DFT results

| Compound | System | Theory | Work function [eV] |
|---|---|---|---|
| 1T-TiSe₂ | sheet, 1 ML | r²SCAN | 5.4 |